Relaxed structures from a DFT study of these cases:
- an O vacancy with added 2 H near the interface of Al2O3 on GaN(0001)
- an O vacancy near the interface of Al2O3 on GaN(0001)

They can include metastable forms and reference structures, such as a clean host or a free molecule. Learned potentials proposed many of the starting structures, and made any amorphous part.

A periodic cell (Al52Ga75H6N75O78), relaxed in r2SCAN:
286
Lattice="11.4785 0 0 -0.4415 11.47 0 -0.3313 -0.3754 23.6772" pbc="T T T"
N 7.869 5.502 0.043
N 0.797 10.095 0.031
N 8.747 2.463 0.111
N 2.529 4.007 0.076
N 10.959 4.792 0.133
N 6.966 8.558 0.149
N 6.543 0.178 0.229
N 0.339 1.694 0.191
N 4.753 6.27 0.166
N 1.688 7.066 0.249
N 3.907 9.369 0.193
N 10.051 7.836 0.282
N 9.159 10.894 0.281
Ga 5.162 1.488 0.674
Ga 2.161 2.199 0.703
Ga 7.361 3.743 0.679
Ga 2.546 10.633 0.743
Ga 8.304 0.737 0.849
Ga 10.479 3.014 0.777
Ga 4.315 4.475 0.751
Ga 1.232 5.248 0.804
Ga 9.58 6.012 0.809
Ga 6.559 6.754 0.774
Ga 3.485 7.575 0.82
Ga 0.346 8.364 0.829
Ga 5.673 9.834 0.826
Ga 10.97 11.343 0.797
Ga 8.689 9.087 0.881
N 5.183 1.453 2.663
N 2.111 2.213 2.672
N 10.501 2.983 2.726
N 7.394 3.739 2.678
N 4.305 4.499 2.713
N 1.228 5.272 2.744
N 6.529 6.795 2.734
N 2.54 10.632 2.707
N 10.953 11.386 2.739
N 8.286 0.703 2.775
N 9.612 6.025 2.756
N 3.437 7.569 2.756
N 0.354 8.338 2.765
N 8.723 9.098 2.804
N 5.649 9.864 2.76
Ga 3.429 0.947 3.343
Ga 5.637 3.227 3.337
Ga 6.505 0.195 3.365
Ga 0.353 1.71 3.363
Ga 8.724 2.495 3.375
Ga 2.548 3.986 3.365
Ga 10.942 4.761 3.392
Ga 7.84 5.509 3.367
Ga 4.761 6.28 3.364
Ga 1.672 7.052 3.396
Ga 10.058 7.812 3.393
Ga 6.955 8.577 3.406
Ga 3.869 9.365 3.369
Ga 0.794 10.121 3.4
Ga 9.176 10.894 3.395
N 6.509 0.193 5.313
N 3.416 0.951 5.302
N 0.341 1.711 5.321
N 8.732 2.484 5.331
N 5.634 3.238 5.299
N 2.534 3.997 5.323
N 10.939 4.762 5.344
N 7.845 5.528 5.32
N 4.753 6.296 5.317
N 1.658 7.048 5.342
N 10.056 7.816 5.342
N 6.958 8.597 5.347
N 3.863 9.363 5.319
N 0.777 10.116 5.342
N 9.174 10.893 5.341
Ga 5.18 1.46 5.947
Ga 4.303 4.51 5.944
Ga 11.381 -0.069 5.982
Ga 8.277 0.694 5.961
Ga 2.099 2.218 5.982
Ga 10.5 2.982 5.987
Ga 7.396 3.75 5.96
Ga 1.219 5.269 6.003
Ga 9.608 6.032 5.978
Ga 6.523 6.805 5.956
Ga 3.424 7.574 5.956
Ga 0.341 8.328 5.988
Ga 8.738 9.102 5.97
Ga 5.628 9.881 5.961
Ga 2.542 10.639 5.963
N -0.093 -0.071 7.933
N 8.27 0.686 7.913
N 5.165 1.466 7.893
N 2.09 2.223 7.945
N 10.501 2.982 7.949
N 7.393 3.754 7.91
N 4.292 4.523 7.893
N 9.603 6.029 7.931
N 6.529 6.826 7.901
N 3.413 7.58 7.901
N 0.341 8.321 7.937
N 8.752 9.105 7.916
N 5.622 9.897 7.909
N 2.533 10.64 7.906
N 1.206 5.268 7.972
Ga 8.72 2.467 8.541
Ga 5.614 3.244 8.514
Ga 4.756 6.316 8.502
Ga 6.967 8.63 8.517
Ga 3.853 9.366 8.537
Ga 6.491 0.219 8.568
Ga 3.415 0.941 8.568
Ga 0.333 1.697 8.612
Ga 2.548 4 8.595
Ga 10.908 4.77 8.623
Ga 7.832 5.542 8.563
Ga 1.666 7.057 8.601
Ga 10.055 7.806 8.578
Ga 0.783 10.106 8.573
Ga 9.174 10.897 8.559
N 5.603 3.258 10.449
N 4.768 6.337 10.426
N 6.976 8.682 10.45
N 6.448 0.273 10.528
N 3.392 0.926 10.518
N 8.711 2.465 10.475
N 7.799 5.545 10.526
N 10.049 7.781 10.526
N 3.848 9.369 10.475
N 0.794 10.077 10.515
N 9.184 10.913 10.501
N 0.319 1.679 10.597
N 2.572 3.989 10.574
N 10.861 4.765 10.617
N 1.675 7.03 10.568
Ga 7.37 3.732 11.04
Ga 4.361 4.576 11.078
Ga 6.502 6.886 11.079
Ga 3.459 7.591 11.114
Ga 8.76 9.136 11.081
Ga 5.616 9.931 11.067
Ga -0.093 -0.155 11.212
Ga 8.253 0.687 11.184
Ga 5.093 1.544 11.188
Ga 2.098 2.182 11.196
Ga 10.439 2.945 11.159
Ga 1.171 5.213 11.229
Ga 0.327 8.309 11.216
Ga 2.537 10.608 11.174
Ga 9.524 6.051 11.269
H 8.26 0.598 12.717
H 0.83 6.43 12.732
O 6.625 7.392 12.845
H 0.169 8.4 12.832
O 7.261 3.336 12.859
O 1.139 4.069 12.896
O 4.808 4.813 12.915
O 3.896 7.511 12.916
O 9.061 9.037 12.925
O 5.362 9.987 12.889
O 4.599 2.071 12.99
O -0.306 10.855 13.022
O 1.874 1.664 13.064
O 10.286 2.713 13.072
O 9.072 6.169 13.122
O 2.604 10.712 13.058
Al 8.186 7.704 13.683
Al 0.488 2.606 13.814
Al 5.61 3.367 13.768
Al 5.341 8.374 13.812
Al 8.652 2.868 13.892
Al 4.086 6.075 13.932
Al 1.053 5.43 13.963
Al 10.493 9.465 14.041
Al 4.16 10.81 13.964
Al 1.599 -0.151 14.102
Al 3.085 2.281 14.352
O 8.564 1.336 14.806
O 2.516 5.932 14.798
O 0.218 1.05 14.912
Al 9.383 5.745 14.887
O 6.978 8.634 14.862
O 5.482 0.499 14.981
O 4.186 3.578 15.008
O -0.329 5.238 14.958
O 4.313 9.391 15.003
O 8.952 4.031 15.135
O 5.113 6.865 15.073
O 9.626 7.669 15.079
O 3.032 0.667 15.223
O 6.661 2.987 15.23
O 0.625 9.828 15.155
O 9.391 10.327 15.236
O 1.542 3.015 15.28
Al 10.044 0.578 15.401
Al 6.954 1.185 15.617
O 7.538 5.957 15.654
Al 7.926 9.664 15.962
Al 6.514 7.325 16.138
Al 7.476 4.24 16.279
Al 4.445 0.819 16.517
Al 2.393 6.463 16.508
Al 0.695 2.028 16.627
O 7.205 11.101 16.58
Al 4.336 3.956 16.733
Al -0.203 5.1 16.718
O 2.531 8.227 16.706
Al 4.057 9.129 16.677
Al 0.962 9.193 16.798
O 10.383 1.412 16.887
O 9.689 5.864 16.985
O 0.767 6.455 17.045
Al 9.616 7.644 16.98
O 7.965 8.297 17.097
O 6.1 1.434 17.222
O 3.801 2.366 17.305
O 5.929 4.516 17.371
O 3.248 5.224 17.445
O 5.316 8.031 17.362
O 10.773 8.926 17.39
O 0.05 3.55 17.484
O 3.974 10.731 17.464
O 8.533 3.821 17.757
Al 9.568 2.45 18.033
Al 7.123 0.386 18.099
O 1.507 1.333 18.056
O 1.561 9.853 18.429
Al 9.056 5.387 18.696
O 8.491 1.195 18.759
Al 3.365 2.332 19.014
O 9.71 7.27 19.015
Al 5.073 7.669 19.079
Al 10.266 9.284 19.097
Al 1.531 -0.032 19.18
Al 5.907 4.641 19.193
O 8.68 10.129 19.34
O 5.901 10.802 19.269
O -0.628 11.005 19.309
Al 0.322 3.479 19.386
O 2.151 3.656 19.36
O 10.726 4.978 19.391
Al 2.935 5.32 19.377
O 4.664 6.004 19.446
O 3.737 8.806 19.395
Al 4.09 10.646 19.361
O 10.577 2.203 19.501
O 1.7 6.646 19.505
O 3.401 0.603 19.595
Al 1.938 8.452 19.638
Al 9.869 0.493 19.671
O 4.846 3.267 19.685
O 7.546 5.213 19.704
Al -0.175 6.676 19.797
O 6.502 8.099 19.94
Al 7.117 9.692 19.864
O 0.128 8.515 20.065
O 1.584 -0.276 21.124
O 0.537 3.643 21.305
O 3.06 5.124 21.306
O 3.978 10.615 21.32
O 9.333 0.631 21.407
O 6.744 2.082 21.352
O 3.412 2.285 21.539
O 5.821 4.774 21.545
O 10.782 6.312 21.538
O 2.042 8.662 21.466
Al 5.258 2.944 21.574
O 8.973 3.862 21.579
O 7.249 9.762 21.634
Al 3.166 0.455 21.672
Al 7.612 5.136 21.66
O 8.023 6.924 21.726
O 4.829 7.648 21.739
O 10.032 9.263 21.734
Al 0.477 9.599 21.754
Al 8.36 2.134 21.901
Al 2.239 3.642 21.864
Al 10.613 4.525 21.937
Al 6.635 8.075 21.89
Al 4.487 5.897 21.979
Al 3.661 9.004 22.02
Al 9.636 7.526 22.131
Al 8.773 10.48 22.14
H -0.017 1.298 22.847
H 6.248 -0.225 22.885
H 1.356 6.717 22.905
N 3.095 0.516 23.647
N 5.265 2.87 23.651

A periodic cell (Al52Ga75H6N75O78, charge +2), relaxed in r2SCAN:
286
Lattice="11.4785 0 0 -0.4415 11.47 0 -0.3313 -0.3754 23.6772" pbc="T T T"
N 7.858 5.496 0.04
N 0.796 10.088 0.044
N 8.735 2.457 0.117
N 2.522 4.003 0.075
N 10.952 4.783 0.144
N 6.537 0.17 0.237
N 0.334 1.686 0.198
N 4.75 6.263 0.173
N 6.96 8.554 0.157
N 3.901 9.36 0.198
N 1.682 7.059 0.258
N 10.045 7.832 0.293
N 9.157 10.891 0.292
Ga 5.159 1.483 0.675
Ga 2.157 2.194 0.703
Ga 7.35 3.737 0.681
Ga 4.311 4.463 0.748
Ga 10.47 3.002 0.779
Ga 1.228 5.239 0.808
Ga 9.57 6.005 0.809
Ga 6.555 6.75 0.777
Ga 3.48 7.567 0.825
Ga 0.342 8.355 0.837
Ga 5.667 9.827 0.832
Ga 2.545 10.626 0.754
Ga 10.967 11.336 0.806
Ga 8.296 0.731 0.856
Ga 8.683 9.084 0.888
N 5.184 1.439 2.669
N 2.11 2.199 2.677
N 10.496 2.967 2.73
N 7.393 3.726 2.683
N 4.306 4.485 2.716
N 6.528 6.783 2.739
N 2.539 10.618 2.719
N 8.283 0.689 2.784
N 1.227 5.258 2.752
N 9.607 6.013 2.761
N 3.435 7.557 2.765
N 0.351 8.325 2.776
N 8.72 9.087 2.814
N 5.647 9.851 2.769
N 10.951 11.37 2.75
Ga 3.431 0.934 3.34
Ga 5.638 3.211 3.334
Ga 6.504 0.181 3.369
Ga 0.352 1.695 3.357
Ga 8.721 2.48 3.374
Ga 2.549 3.97 3.359
Ga 10.937 4.745 3.382
Ga 7.835 5.494 3.364
Ga 4.762 6.265 3.358
Ga 1.67 7.039 3.394
Ga 10.054 7.799 3.39
Ga 6.952 8.564 3.407
Ga 3.87 9.352 3.371
Ga 0.793 10.107 3.401
Ga 9.173 10.881 3.395
N 6.512 0.172 5.325
N 3.423 0.93 5.307
N 0.344 1.688 5.321
N 8.732 2.46 5.339
N 5.64 3.215 5.304
N 2.541 3.972 5.326
N 10.936 4.739 5.341
N 7.842 5.506 5.324
N 4.758 6.278 5.321
N 3.868 9.347 5.331
N 9.172 10.874 5.349
N 1.66 7.032 5.353
N 10.055 7.799 5.351
N 6.959 8.579 5.357
N 0.78 10.096 5.355
Ga 5.185 1.438 5.947
Ga 4.315 4.488 5.926
Ga 3.434 7.557 5.938
Ga 11.378 -0.089 5.97
Ga 8.278 0.672 5.966
Ga 2.102 2.189 5.967
Ga 10.501 2.955 5.971
Ga 7.4 3.728 5.956
Ga 1.219 5.242 5.969
Ga 9.605 6.01 5.958
Ga 6.529 6.787 5.951
Ga 0.338 8.311 5.976
Ga 8.735 9.086 5.966
Ga 5.633 9.864 5.964
Ga 2.547 10.623 5.956
N -0.096 -0.103 7.931
N 8.277 0.654 7.933
N 5.175 1.437 7.906
N 2.094 2.183 7.943
N 10.508 2.944 7.942
N 7.405 3.727 7.92
N 4.315 4.499 7.886
N 9.601 6.002 7.923
N 6.541 6.806 7.909
N 3.428 7.561 7.905
N 8.749 9.083 7.929
N 5.629 9.876 7.927
N 2.539 10.621 7.916
N 1.208 5.233 7.953
N 0.339 8.3 7.96
Ga 8.731 2.436 8.536
Ga 5.63 3.213 8.509
Ga 2.569 3.963 8.529
Ga 4.774 6.289 8.478
Ga 1.68 7.017 8.51
Ga 10.031 7.773 8.543
Ga 6.968 8.608 8.527
Ga 3.863 9.355 8.525
Ga 0.787 10.105 8.544
Ga 6.501 0.195 8.584
Ga 3.429 0.919 8.57
Ga 0.333 1.657 8.599
Ga 10.9 4.732 8.576
Ga 7.836 5.513 8.558
Ga 9.181 10.869 8.574
N 4.78 6.321 10.424
N 3.404 0.902 10.545
N 8.735 2.432 10.482
N 5.623 3.228 10.456
N 2.601 3.962 10.502
N 7.811 5.519 10.537
N 1.691 6.989 10.549
N 10.043 7.736 10.541
N 6.983 8.655 10.473
N 3.846 9.353 10.486
N 0.8 10.05 10.53
N 9.202 10.87 10.531
N 6.459 0.247 10.565
N 0.324 1.61 10.596
N 10.875 4.728 10.572
Ga 0.336 8.259 10.923
Ga 7.395 3.699 11.035
Ga 4.377 4.549 11.05
Ga 1.215 5.173 11.031
Ga 3.477 7.564 11
Ga 2.1 2.182 11.129
Ga 10.469 2.902 11.128
Ga 6.518 6.856 11.086
Ga 8.759 9.108 11.115
Ga 5.624 9.906 11.096
Ga 8.273 0.66 11.197
Ga 5.105 1.528 11.211
Ga 2.539 10.595 11.192
Ga 9.534 5.99 11.286
Ga -0.535 11.262 11.288
H 8.352 0.596 12.732
O 4.919 4.841 12.843
O 7.338 3.305 12.864
O 1.163 4.877 12.873
O 6.58 7.373 12.859
O 5.282 9.932 12.909
O 4.614 2.1 13.049
O 1.84 2.277 12.969
O 3.767 7.449 12.951
O 9.091 8.94 12.951
O 10.426 2.926 13.084
O -0.277 10.645 13.087
O 2.532 10.708 13.085
O 9.086 6.133 13.154
H 0.466 7.539 13.206
H 3.069 7.935 13.421
Al 5.689 3.386 13.716
Al 8.152 7.641 13.705
Al 0.588 3.383 13.759
Al 8.768 2.882 13.873
Al 5.37 8.355 13.886
Al 0.889 6.165 14.025
Al 4.115 10.842 14.005
Al 4.095 5.745 14.14
Al 10.407 9.346 14.214
Al 3.047 2.341 14.311
Al 1.111 11.099 14.287
O 8.639 1.352 14.788
O 2.467 6.179 14.817
O 4.122 3.928 14.943
O -0.281 5.173 14.907
Al 9.37 5.722 14.948
O 6.964 8.624 14.883
O 5.568 0.449 14.981
O 4.229 9.354 14.999
O 3.133 0.675 15.12
O 5.108 6.83 15.066
O 9.66 7.682 15.101
O 0.428 0.743 15.184
O 6.581 3 15.244
O 8.931 4.018 15.155
O 0.629 9.536 15.178
O 1.53 3.047 15.259
O 9.359 10.333 15.288
Al 10.144 0.578 15.423
Al 7.016 1.189 15.607
O 7.545 5.967 15.62
Al 7.901 9.66 16.009
Al 6.506 7.302 16.177
Al 7.447 4.242 16.28
Al 4.52 0.839 16.491
Al 0.728 2.036 16.607
Al 2.42 6.533 16.561
O 7.207 11.11 16.602
Al 4.342 4.026 16.735
Al -0.141 5.16 16.714
Al 4.077 9.17 16.717
O 10.382 1.6 16.81
O 0.705 6.684 16.832
O 2.601 8.244 16.832
O 9.714 5.851 16.934
Al 0.919 8.981 16.869
Al 9.593 7.631 17.069
O 7.937 8.264 17.105
O 6.138 1.47 17.211
O 3.816 2.401 17.181
O 5.923 4.588 17.369
O 3.195 5.237 17.44
O 5.322 8.043 17.368
O 10.7 8.961 17.429
O 0.215 3.643 17.47
O 4 10.776 17.465
O 8.505 3.849 17.753
Al 9.516 2.471 18.035
Al 7.115 0.4 18.114
O 1.575 1.397 18.084
O 1.52 9.83 18.435
O 8.5 1.196 18.749
Al 9.046 5.381 18.707
Al 3.289 2.314 18.902
O 9.676 7.219 18.985
Al 5.068 7.687 19.098
Al 10.282 9.369 19.125
Al 1.557 -0.026 19.177
Al 5.885 4.649 19.223
O 5.907 10.818 19.285
O -0.62 11.076 19.29
Al 0.337 3.507 19.364
O 2.161 3.669 19.375
O 10.732 4.993 19.354
Al 2.926 5.325 19.409
O 4.64 6.02 19.431
O 1.662 6.65 19.428
O 3.737 8.832 19.403
O 8.686 10.154 19.365
Al 4.101 10.667 19.395
O 10.573 2.245 19.457
O 3.405 0.609 19.579
O 4.803 3.262 19.628
Al 1.932 8.459 19.645
Al 9.876 0.541 19.694
O 7.534 5.212 19.709
Al -0.212 6.682 19.819
O 6.504 8.116 19.943
Al 7.122 9.708 19.887
O 0.098 8.51 20.066
O 1.591 -0.288 21.122
O 6.734 2.089 21.326
O 0.528 3.654 21.294
O 3.036 5.15 21.312
O 3.969 10.622 21.332
O 9.336 0.651 21.416
Al 5.233 2.928 21.55
O 5.796 4.765 21.511
O 10.757 6.305 21.539
O 2.033 8.644 21.465
O 3.414 2.285 21.563
O 8.966 3.861 21.578
Al 3.16 0.463 21.692
Al 7.599 5.134 21.661
O 8.014 6.925 21.729
O 4.825 7.648 21.734
O 10.031 9.272 21.741
O 7.249 9.77 21.652
Al 0.479 9.599 21.78
Al 8.34 2.142 21.911
Al 2.232 3.641 21.858
Al 6.631 8.08 21.9
Al 10.605 4.514 21.953
Al 4.477 5.898 21.991
Al 3.654 9.002 22.025
Al 9.622 7.53 22.145
Al 8.774 10.492 22.152
H 6.244 -0.236 22.893
H -0.023 1.289 22.854
H 1.353 6.708 22.915
N 5.262 2.862 23.649
N 3.089 0.508 23.659

A periodic cell (Al52Ga75H6N75O78, charge +2), relaxed in r2SCAN:
286
Lattice="11.4785 0 0 -0.4415 11.47 0 -0.3313 -0.3754 23.6772" pbc="T T T"
N 7.861 5.495 0.041
N 0.793 10.084 0.049
N 8.737 2.456 0.117
N 2.523 3.999 0.067
N 6.536 0.169 0.235
N 0.332 1.684 0.197
N 10.952 4.779 0.15
N 4.752 6.261 0.178
N 6.962 8.555 0.157
N 3.904 9.359 0.206
N 1.683 7.055 0.259
N 10.045 7.83 0.298
N 9.156 10.891 0.29
Ga 5.156 1.479 0.669
Ga 2.155 2.192 0.699
Ga 7.351 3.735 0.679
Ga 4.309 4.46 0.746
Ga 10.47 2.999 0.782
Ga 1.231 5.235 0.807
Ga 9.572 6.003 0.814
Ga 6.557 6.75 0.778
Ga 3.48 7.565 0.827
Ga 0.342 8.35 0.84
Ga 5.67 9.826 0.834
Ga 2.543 10.623 0.754
Ga 10.965 11.334 0.807
Ga 8.295 0.729 0.854
Ga 8.684 9.085 0.889
N 5.182 1.436 2.663
N 2.108 2.195 2.672
N 10.496 2.963 2.731
N 7.392 3.723 2.678
N 4.304 4.48 2.711
N 6.529 6.78 2.737
N 2.537 10.614 2.718
N 10.951 11.366 2.75
N 8.282 0.687 2.782
N 1.227 5.253 2.75
N 9.608 6.009 2.763
N 3.434 7.552 2.765
N 0.352 8.319 2.777
N 8.72 9.084 2.814
N 5.647 9.848 2.769
Ga 3.43 0.93 3.335
Ga 5.636 3.207 3.329
Ga 6.503 0.179 3.364
Ga 0.351 1.691 3.356
Ga 8.719 2.478 3.372
Ga 2.549 3.966 3.357
Ga 10.939 4.741 3.383
Ga 7.835 5.49 3.362
Ga 4.762 6.26 3.354
Ga 1.671 7.032 3.394
Ga 10.055 7.796 3.391
Ga 6.952 8.56 3.405
Ga 3.869 9.348 3.367
Ga 0.792 10.101 3.401
Ga 9.172 10.878 3.394
N 6.511 0.169 5.318
N 3.421 0.923 5.302
N 0.341 1.682 5.32
N 8.73 2.458 5.334
N 5.638 3.212 5.298
N 2.538 3.966 5.323
N 10.937 4.734 5.343
N 7.842 5.502 5.32
N 4.758 6.271 5.315
N 3.867 9.34 5.324
N 9.172 10.869 5.347
N 1.66 7.022 5.352
N 10.056 7.793 5.352
N 6.958 8.574 5.353
N 0.778 10.088 5.354
Ga 5.184 1.435 5.938
Ga 4.312 4.483 5.924
Ga 6.526 6.781 5.947
Ga 3.435 7.549 5.934
Ga 8.276 0.669 5.957
Ga 2.1 2.184 5.961
Ga 10.498 2.95 5.968
Ga 7.397 3.725 5.952
Ga 1.22 5.234 5.974
Ga 9.603 6.004 5.956
Ga 0.34 8.3 5.977
Ga 8.734 9.08 5.961
Ga 5.631 9.859 5.955
Ga 2.547 10.614 5.95
Ga 10.936 11.374 5.966
N -0.095 -0.111 7.931
N 8.275 0.653 7.92
N 5.173 1.436 7.893
N 2.09 2.172 7.936
N 10.502 2.94 7.941
N 7.402 3.725 7.914
N 4.307 4.492 7.882
N 9.598 5.995 7.92
N 6.538 6.8 7.902
N 3.43 7.55 7.892
N 8.748 9.076 7.923
N 5.626 9.871 7.915
N 2.538 10.607 7.908
N 1.211 5.219 7.963
N 0.345 8.283 7.962
Ga 3.43 0.907 8.548
Ga 8.722 2.433 8.532
Ga 5.626 3.212 8.502
Ga 2.571 3.945 8.534
Ga 4.77 6.281 8.483
Ga 1.697 7.003 8.524
Ga 10.033 7.766 8.536
Ga 6.962 8.602 8.515
Ga 3.863 9.336 8.52
Ga 0.788 10.089 8.536
Ga 6.497 0.192 8.565
Ga 0.329 1.654 8.587
Ga 10.895 4.728 8.575
Ga 7.831 5.512 8.557
Ga 9.174 10.866 8.556
N 5.618 3.23 10.445
N 4.778 6.305 10.412
N 6.456 0.254 10.537
N 3.406 0.886 10.517
N 8.722 2.43 10.479
N 2.599 3.918 10.525
N 7.806 5.523 10.535
N 10.044 7.735 10.533
N 6.975 8.658 10.46
N 3.85 9.337 10.467
N 0.798 10.029 10.53
N 9.191 10.871 10.514
N 0.315 1.609 10.595
N 10.865 4.723 10.577
N 1.712 6.959 10.556
Ga 0.351 8.223 10.913
Ga 7.383 3.704 11.033
Ga 1.213 5.142 11.018
Ga 2.099 2.134 11.116
Ga 10.448 2.901 11.125
Ga 4.379 4.546 11.061
Ga 6.503 6.859 11.09
Ga 3.501 7.562 11.097
Ga 8.751 9.104 11.081
Ga 5.615 9.918 11.074
Ga 8.257 0.658 11.192
Ga 5.104 1.529 11.188
Ga 2.555 10.573 11.158
Ga -0.548 11.249 11.241
Ga 9.523 5.997 11.285
H 8.323 0.576 12.727
O 7.307 3.336 12.86
O 1.178 4.709 12.862
O 4.852 4.837 12.883
O 6.592 7.41 12.852
O 3.868 7.513 12.91
O 9.102 8.984 12.926
O 5.28 10.027 12.884
O 1.775 1.963 13.043
O 4.59 2.121 12.997
O 2.527 10.811 13.04
O 10.393 2.896 13.092
O 9.088 6.173 13.147
H 0.494 7.426 13.107
O -0.247 10.733 13.094
Al 8.144 7.689 13.697
Al 0.556 3.263 13.753
Al 5.653 3.402 13.755
Al 5.288 8.425 13.82
Al 8.712 2.922 13.904
Al 0.946 6.072 13.946
Al 4.098 6.064 13.926
Al 1.587 0.195 13.952
Al 4.106 10.918 13.985
Al 10.374 9.406 14.167
Al 3.117 2.408 14.34
H 1.346 9.033 14.598
O 8.643 1.368 14.783
O 2.496 6.106 14.772
O -0.264 5.277 14.93
Al 9.389 5.782 14.94
O 6.95 8.681 14.856
O 5.55 0.527 14.98
O 4.197 3.719 14.992
O 4.235 9.454 14.991
O 3.124 0.749 15.091
O 5.088 6.9 15.08
O 9.597 7.727 15.093
O 0.415 0.788 15.178
O 6.678 3.022 15.225
O 1.533 3.071 15.229
O 8.967 4.078 15.153
O 0.584 9.233 15.162
O 9.39 10.368 15.3
Al 10.137 0.622 15.435
Al 7.019 1.221 15.611
O 7.542 6.008 15.655
Al 7.895 9.7 15.979
Al 6.49 7.362 16.146
Al 7.467 4.283 16.285
Al 4.514 0.872 16.506
Al 2.514 6.512 16.496
Al 0.741 2.078 16.629
O 7.212 11.15 16.588
Al 4.354 3.99 16.746
Al -0.109 5.228 16.727
Al 4.095 9.213 16.693
O 10.388 1.66 16.806
O 2.659 8.231 16.759
O 9.742 5.905 16.949
O 0.787 6.743 16.881
Al 0.918 8.737 16.959
Al 9.534 7.669 17.063
O 7.907 8.331 17.106
O 6.141 1.501 17.216
O 3.801 2.387 17.253
O 5.933 4.562 17.375
O 3.21 5.218 17.432
O 5.327 8.087 17.369
O 10.69 8.95 17.426
O 0.274 3.702 17.464
O 3.995 10.802 17.472
O 8.528 3.885 17.753
Al 9.502 2.488 18.048
Al 7.111 0.417 18.112
O 1.55 1.38 18.084
O 1.518 9.752 18.433
O 8.504 1.201 18.749
Al 9.052 5.408 18.716
Al 3.313 2.314 18.97
O 9.662 7.25 19.013
Al 1.559 -0.063 19.145
Al 5.073 7.695 19.087
Al 10.272 9.347 19.137
Al 5.894 4.652 19.222
O 10.737 5.012 19.348
O 5.909 10.825 19.279
O -0.618 11.058 19.277
O 10.581 2.258 19.447
Al 0.345 3.522 19.362
O 2.171 3.669 19.398
Al 2.934 5.328 19.408
O 4.647 6.024 19.418
O 3.74 8.83 19.421
O 8.686 10.161 19.369
Al 4.106 10.662 19.4
O 1.665 6.646 19.455
O 3.391 0.586 19.585
Al 9.888 0.539 19.686
O 4.822 3.264 19.654
O 7.541 5.219 19.714
Al 1.944 8.445 19.69
Al -0.213 6.687 19.844
O 6.504 8.12 19.943
Al 7.121 9.712 19.884
O 0.1 8.504 20.09
O 1.587 -0.31 21.114
O 6.741 2.085 21.329
O 0.525 3.664 21.292
O 3.048 5.15 21.313
O 3.974 10.619 21.338
O 9.348 0.655 21.411
O 3.407 2.277 21.541
O 5.804 4.771 21.518
O 2.036 8.635 21.495
Al 5.244 2.93 21.558
O 8.968 3.861 21.579
O 10.751 6.301 21.553
O 7.245 9.776 21.65
Al 3.15 0.451 21.686
Al 7.602 5.138 21.666
O 8.012 6.928 21.732
O 4.829 7.647 21.741
O 10.025 9.271 21.744
Al 2.233 3.643 21.847
Al 0.475 9.593 21.789
Al 8.347 2.141 21.912
Al 6.631 8.083 21.899
Al 10.603 4.512 21.964
Al 4.484 5.899 21.999
Al 3.662 9.002 22.035
Al 8.771 10.496 22.149
Al 9.618 7.532 22.153
H 6.244 -0.24 22.891
H -0.028 1.285 22.853
H 1.356 6.707 22.916
N 5.261 2.86 23.643
N 3.085 0.505 23.653
